Simulation summary

BaRh2Ge2 in P21/c was studied in r²SCAN, where its formation energy equals -0.81 eV/atom.